When SrIn2O4 (Pnma) (-3% biaxial strain in the (010) plane) is calculated with r2SCAN, the largest In–ligand distance in the first coordination shell is 2.256 Å and the lattice strain Δd/d_0 of the (010) planes is 2.208 %.